orthorhombic SrP8N14 in Cmcm, no. 63 was studied in r²SCAN, where its single-crystal elastic constant C44 equals 55.6 GPa, its single-crystal elastic constant C55 equals 54.2 GPa and its single-crystal elastic constant C66 equals 100 GPa. Within r²SCAN, monoclinic HfZn2Al5 in C2/m, no. 12 (remark: elastically unstable) is found to have a single-crystal elastic constant C46 of -11.2 GPa.